DFT results

* baddeleyite-type HfO2, F-Y pair (F_O–Y_Hf), charge -1, spin 1/2, on the O site with 3 Hf at a mean 2.08 Å, about C1 symmetry, nucleus: Hf with 7 O at 2.04 to 2.24 Å, 3.53 Å from the atom with the most spin: PBEsol on HSE06 geometries (remark: hardly checked against measurements for such a metal; the orbital term is left out, and may be large; the isotropic part lacks core polarization) isotropic component of the ¹⁷⁷Hf hyperfine tensor 11.5 MHz, axial part (A∥ − A_iso)/2 of the ¹⁷⁷Hf hyperfine tensor -0.37 MHz